Calculated properties

Compound	Space group	System	Theory	Remark	ΔE<sub>sub</sub> [eV]
triclinic As<sub>3</sub>Ga<sub>4</sub>In<sub>2</sub>P<sub>3</sub>	P1, triclinic	Sn atom occupying an In lattice site (next to 2 As and 2 P), 1 in every 4 substituted	AM05	doubtful: it includes the strain energy of another functional's geometry	0.80